SrMgPt (space group Pnma), (101) surface
functional: r²SCAN
electron work function: 2.60 eV

rhombohedral MoB2 (10-14) surface
functional: r2SCAN+rVV10
electron work function: 4.84 eV

Mg5Au4Ge (5 1 0) surface (space group No. 12)
functional: r²SCAN
electron work function: 4.04 eV

CaAg2Bi2 (0 2 1) surface (space group No. 63)
functional: r²SCAN
electron work function: 4.29 eV

Ca4Hg3Sb (space group I4/mmm), (100) surface
functional: r²SCAN
electron work function: 3.19 eV

Zr4AuIn3 (1 1 0) surface (space group No. 123)
functional: r²SCAN
electron work function: 3.89 eV

Sc2Ni3P4 (1 1 2) surface (space group No. 115), no spin
functional: r²SCAN
electron work function: 4.34 eV

HfZnGe2 (1 1 1) surface (space group No. 129)
functional: r²SCAN
electron work function: 4.45 eV